Computed values

Crystal  Symmetry  System  Method  Remark  Result
La2NiGa6  Fm-3m  (311) surface, 10.6 Å film  DFT (LDA)  -  DOS within ~0.2 eV of E_F 0.436 states/eV per atom
Mg3WN4  Pmn21  V substituting for W, 1 in 4  DFT-r2SCAN  -  cell spin magnetic moment 1 Bohr magnetons; maximum atom-resolved spin moment 0.243 Bohr magnetons
NaMoF6  Fm-3m  (001) surface, 12.6 Å film  HSE03  -  maximum atom-resolved spin moment 0.622 Bohr magnetons
GaInMn  Amm2  -  DFT-PBEsol  -  volume 17.8 Å³/atom
SSc3Se2  Immm  (100) facet, 5.6 Å film  DFT-PBEsol  -  surface energy σ 1.00 J/m2
V  Im-3m  -  DFT-PBEsol  -  DOS within ~0.4 eV of E_F 1.579 states/eV per atom
K2NaSbO4  I-4  (100) surface, 15.3 Å film  OFR2  -  valence band maximum below the vacuum level 5.89 eV
Br4MnRb2  I4/mmm  S at the Br position (SBr) (next to 1 Mn), 1 in 16  DFT-r2SCAN  -  cell spin magnetic moment 1 Bohr magnetons; maximum atom-resolved spin moment 4.545 Bohr magnetons
Ca2LaFeO6  R-3  neutral O vacancy, 40-atom cell, from the pure elements  DFT-PBEsol  not the ground state  formation energy E_f 1.86 eV
Cr5V4  I4/mmm  (110) facet, 6.1 Å film  DFT-r2SCAN  -  DOS within ~0.2 eV of E_F 1.170 states/eV per atom
GdNaSe2  R-3m  S at the Se position (SSe), 7.14% S  DFT-PBEsol  -  calculated largest energy gap near the Fermi level 1.349 eV; calculated energy gap between occupied and unoccupied states 1.349 eV
CaPt2In7  I4/mmm  neutral In vacancy (5-fold site), 30-atom cell, from the pure elements  SOGGA  doubtful: it includes the strain energy of another functional's geometry  formation energy E_f 1.56 eV
Cu8Rh  I4/mmm  -  DFT-r2SCAN  -  unit-cell edge length a 7.624 angstrom; c lattice constant 3.637 angstrom; crystal density 9.601 g/cc; average nearest-neighbour interatomic distance 2.514 angstrom; avg. distance from Cu to its 12 NNs 2.549 angstrom
F6HHgLi2  C2/m  -  r2SCAN+SOC  -  DOS within ~0.2 eV of E_F 0.317 states/eV per atom
HfZrTi2S8  P-1  -  r2SCAN+D3(BJ)  -  formation enthalpy -1.72 eV per atom
ordered ZnS0.25Se0.75  P-43m  Cl at the S position (ClS), 1 in 4  DFT-HSE06  -  calculated largest energy gap near the Fermi level 2.421 eV; calculated energy gap between occupied and unoccupied states 0.000 eV